Computed values

## NaYAt₄ (P2/m)
r²SCAN shifted to the HSE06 gap + SOC results
calculated energy difference ΔE (absorption onset minus band gap): 0.17 eV
E_onset (direct absorption, α = 10/μm): 3.19 eV
coefficient of direct absorption for 589 nm light: 1.2 per μm
ideal PCE at 0.5 μm absorber thickness (direct transitions only): 17.1 %

## As₂Te₂S (R3̄m)
r²SCAN+rVV10 shifted to the HSE06 gap results
calculated energy difference ΔE (absorption onset minus band gap): 0.17 eV
E_onset (direct absorption, α = 10/μm): 1.42 eV
coefficient of direct absorption for 589 nm light: 77 per μm
ideal PCE at 0.5 μm absorber thickness (direct transitions only): 27.5 %

## La₄NiCo₃O₁₂ (P1̄)
r²SCAN+U shifted to the HSE06 gap results
calculated energy difference ΔE (absorption onset minus band gap): 0.39 eV
E_onset (direct absorption, α = 10/μm): 2.20 eV
coefficient of direct absorption for 589 nm light: 4.8 per μm
ideal PCE at 0.5 μm absorber thickness (direct transitions only): 17.1 %

## Cs2PbCd2Se4 (C2/m)
r²SCAN+rVV10 shifted to the HSE06 gap results
calculated energy difference ΔE (absorption onset minus band gap): 0.50 eV
E_onset (direct absorption, α = 10/μm): 3.26 eV
coefficient of direct absorption for 589 nm light: 0.00 per μm
ideal PCE at 0.5 μm absorber thickness (direct transitions only): 6.2 %

## LiTlSnTe₂ (C2/m)
r²SCAN+rVV10 shifted to the HSE06 gap results
calculated energy difference ΔE (absorption onset minus band gap): 0.53 eV
E_onset (direct absorption, α = 10/μm): 1.87 eV
coefficient of direct absorption for 589 nm light: 22 per μm
ideal PCE at 0.5 μm absorber thickness (direct transitions only): 16.5 %

## C12H8FeN4S2 (C2/c)
r²SCAN+rVV10 shifted to the HSE06 gap results
calculated energy difference ΔE (absorption onset minus band gap): 0.00 eV
E_onset (direct absorption, α = 10/μm): 2.68 eV
coefficient of direct absorption for 589 nm light: 0.00 per μm
ideal PCE at 0.5 μm absorber thickness (direct transitions only): 13.5 %

## AgPdCl₄ (P1̄)
r²SCAN+rVV10 shifted to the HSE06 gap results
calculated energy difference ΔE (absorption onset minus band gap): 0.11 eV
E_onset (direct absorption, α = 10/μm): 1.48 eV
coefficient of direct absorption for 589 nm light: 17 per μm
ideal PCE at 0.5 μm absorber thickness (direct transitions only): 30.3 %

## Ba₂CoN₂ (C2/m)
r²SCAN shifted to the HSE06 gap results
calculated energy difference ΔE (absorption onset minus band gap): 0.35 eV
E_onset (direct absorption, α = 10/μm): 1.69 eV
coefficient of direct absorption for 589 nm light: 22 per μm
ideal PCE at 0.5 μm absorber thickness (direct transitions only): 24.7 %

## LaCuSnS₃ (P2₁/m)
r²SCAN shifted to the HSE06 gap results
calculated energy difference ΔE (absorption onset minus band gap): 0.17 eV
E_onset (direct absorption, α = 10/μm): 2.95 eV
coefficient of direct absorption for 589 nm light: 1.2 per μm
ideal PCE at 0.5 μm absorber thickness (direct transitions only): 19.0 %

## Bi₂Te₃ (P3̄m1)
r²SCAN+rVV10 shifted to the HSE06 gap results
calculated energy difference ΔE (absorption onset minus band gap): 0.20 eV
E_onset (direct absorption, α = 10/μm): 1.56 eV
coefficient of direct absorption for 589 nm light: 45 per μm
ideal PCE at 0.5 μm absorber thickness (direct transitions only): 26.9 %

## Rb2NaHgF6 (I4/m)
r²SCAN shifted to the HSE06 gap results
calculated energy difference ΔE (absorption onset minus band gap): 0.09 eV
E_onset (direct absorption, α = 10/μm): 1.56 eV
coefficient of direct absorption for 589 nm light: 0.052 per μm
ideal PCE at 0.5 μm absorber thickness (direct transitions only): 21.0 %

## Rb₃Dy₂TmTe₆ (C2/m)
r²SCAN+rVV10 shifted to the HSE06 gap results
remark: 4f levels left out
calculated energy difference ΔE (absorption onset minus band gap): 0.99 eV
E_onset (direct absorption, α = 10/μm): 3.00 eV
coefficient of direct absorption for 589 nm light: 0.00 per μm
ideal PCE at 0.5 μm absorber thickness (direct transitions only): 3.3 %

## Nb₃SeI₄Cl₃ (P3m1)
r²SCAN+rVV10 shifted to the HSE06 gap results
calculated energy difference ΔE (absorption onset minus band gap): 0.03 eV
E_onset (direct absorption, α = 10/μm): 1.75 eV
coefficient of direct absorption for 589 nm light: 3.9 per μm
ideal PCE at 0.5 μm absorber thickness (direct transitions only): 29.6 %

## LiFe3O4 (P-1)
r²SCAN+U shifted to the HSE06 gap results
calculated energy difference ΔE (absorption onset minus band gap): 0.03 eV
E_onset (direct absorption, α = 10/μm): 1.45 eV
ideal PCE at 0.5 μm absorber thickness (direct transitions only): 32.2 %

## Mg30CoCrO32 (P4/mmm)
r²SCAN+U shifted to the HSE06 gap results
calculated energy difference ΔE (absorption onset minus band gap): 0.77 eV
E_onset (direct absorption, α = 10/μm): 6.43 eV
coefficient of direct absorption for 589 nm light: 0.00 per μm
ideal PCE at 0.5 μm absorber thickness (direct transitions only): 3.0 %

## LiAc₄CuO₈ (Cmmm)
r²SCAN shifted to the HSE06 gap results
calculated energy difference ΔE (absorption onset minus band gap): 0.40 eV
E_onset (direct absorption, α = 10/μm): 3.21 eV
coefficient of direct absorption for 589 nm light: 1.9 per μm
ideal PCE at 0.5 μm absorber thickness (direct transitions only): 16.9 %

## Cu6TaVS8 (P-4m2)
r²SCAN shifted to the HSE06 gap results
calculated energy difference ΔE (absorption onset minus band gap): 0.40 eV
E_onset (direct absorption, α = 10/μm): 2.78 eV
coefficient of direct absorption for 589 nm light: 0.00 per μm
ideal PCE at 0.5 μm absorber thickness (direct transitions only): 10.2 %

## Rb2Pu2ZrTe6 (C2/m)
r²SCAN+rVV10 shifted to the HSE06 gap results
calculated energy difference ΔE (absorption onset minus band gap): 0.44 eV
E_onset (direct absorption, α = 10/μm): 2.21 eV
coefficient of direct absorption for 589 nm light: 4.2 per μm
ideal PCE at 0.5 μm absorber thickness (direct transitions only): 20.4 %

## MnV₅O₁₂ (C2)
r²SCAN+U shifted to the HSE06 gap results
calculated energy difference ΔE (absorption onset minus band gap): 0.12 eV
E_onset (direct absorption, α = 10/μm): 1.17 eV
coefficient of direct absorption for 589 nm light: 16 per μm
ideal PCE at 0.5 μm absorber thickness (direct transitions only): 27.0 %

## Bi2AuPuO8 (P-1)
r²SCAN shifted to the HSE06 gap results
calculated energy difference ΔE (absorption onset minus band gap): 0.40 eV
E_onset (direct absorption, α = 10/μm): 2.74 eV
coefficient of direct absorption for 589 nm light: 0.00 per μm
ideal PCE at 0.5 μm absorber thickness (direct transitions only): 12.1 %

## K₂CaSnTe₄ (I4̄2m)
r²SCAN+rVV10 shifted to the HSE06 gap results
calculated energy difference ΔE (absorption onset minus band gap): 0.64 eV
E_onset (direct absorption, α = 10/μm): 2.61 eV
coefficient of direct absorption for 589 nm light: 0.16 per μm
ideal PCE at 0.5 μm absorber thickness (direct transitions only): 12.0 %

## ZnMnGa₄Se₈ (C2)
r²SCAN+rVV10 shifted to the HSE06 gap results
calculated energy difference ΔE (absorption onset minus band gap): 0.07 eV
E_onset (direct absorption, α = 10/μm): 3.28 eV
coefficient of direct absorption for 589 nm light: 0.00 per μm
ideal PCE at 0.5 μm absorber thickness (direct transitions only): 9.2 %

## TeSe2 (P21)
r²SCAN+rVV10 shifted to the HSE06 gap results
calculated energy difference ΔE (absorption onset minus band gap): 0.31 eV
E_onset (direct absorption, α = 10/μm): 1.91 eV
coefficient of direct absorption for 589 nm light: 23 per μm
ideal PCE at 0.5 μm absorber thickness (direct transitions only): 22.5 %

## Rb₂Pb₄O₇ (P1̄)
r²SCAN shifted to the HSE06 gap results
calculated energy difference ΔE (absorption onset minus band gap): 0.12 eV
E_onset (direct absorption, α = 10/μm): 3.38 eV
coefficient of direct absorption for 589 nm light: 2.0 per μm
ideal PCE at 0.5 μm absorber thickness (direct transitions only): 18.7 %

## Tl₄HgI₆ (P4/mnc)
r²SCAN+rVV10 shifted to the HSE06 gap results
calculated energy difference ΔE (absorption onset minus band gap): 0.50 eV
E_onset (direct absorption, α = 10/μm): 2.89 eV
coefficient of direct absorption for 589 nm light: 0.18 per μm
ideal PCE at 0.5 μm absorber thickness (direct transitions only): 13.3 %

## K₂NaIBr₆ (P1̄)
r²SCAN+rVV10 shifted to the HSE06 gap results
calculated energy difference ΔE (absorption onset minus band gap): 0.10 eV
E_onset (direct absorption, α = 10/μm): 2.48 eV
coefficient of direct absorption for 589 nm light: 0.00 per μm
ideal PCE at 0.5 μm absorber thickness (direct transitions only): 12.5 %

## Li₂BiSbSe₄ (P2/m)
r²SCAN shifted to the HSE06 gap results
calculated energy difference ΔE (absorption onset minus band gap): 0.44 eV
E_onset (direct absorption, α = 10/μm): 2.22 eV
coefficient of direct absorption for 589 nm light: 7.7 per μm
ideal PCE at 0.5 μm absorber thickness (direct transitions only): 23.5 %

## 3R-TaSe₂
r²SCAN+rVV10 shifted to the HSE06 gap results
calculated energy difference ΔE (absorption onset minus band gap): 0.12 eV
E_onset (direct absorption, α = 10/μm): 0.67 eV
coefficient of direct absorption for 589 nm light: 10 per μm
ideal PCE at 0.5 μm absorber thickness (direct transitions only): 11.6 %

## MnRhGeO₆ (P4₂nm)
r²SCAN+U shifted to the HSE06 gap results
calculated energy difference ΔE (absorption onset minus band gap): 0.03 eV
E_onset (direct absorption, α = 10/μm): 1.51 eV
coefficient of direct absorption for 589 nm light: 12 per μm
ideal PCE at 0.5 μm absorber thickness (direct transitions only): 31.1 %

## Rb₄PoS (R3̄m)
r²SCAN+rVV10 shifted to the HSE06 gap results
calculated energy difference ΔE (absorption onset minus band gap): 0.15 eV
E_onset (direct absorption, α = 10/μm): 3.28 eV
coefficient of direct absorption for 589 nm light: 0.00 per μm
ideal PCE at 0.5 μm absorber thickness (direct transitions only): 13.8 %

## Ba₂V₂OSe₂F₂ (I4/mmm)
r²SCAN shifted to the HSE06 gap results
calculated energy difference ΔE (absorption onset minus band gap): 1.38 eV
E_onset (direct absorption, α = 10/μm): 3.42 eV
coefficient of direct absorption for 589 nm light: 0.00 per μm
ideal PCE at 0.5 μm absorber thickness (direct transitions only): 2.8 %

## Cs4CdBi2 (R-3m)
r²SCAN shifted to the HSE06 gap + SOC results
calculated energy difference ΔE (absorption onset minus band gap): 0.60 eV
E_onset (direct absorption, α = 10/μm): 1.68 eV
ideal PCE at 0.5 μm absorber thickness (direct transitions only): 16.2 %